Simulation summary

Q: What does r2SCAN with HSE06 band edges give for a selenium vacancy (VSe) in HgCu2SiSe3S (No. 8) (at (0.64, 0, 0.21) on Wyckoff site 2a, growth optimized to form this defect)?
A: The defect formation energy with EF halfway between the VBM and CBM is 1.38 eV.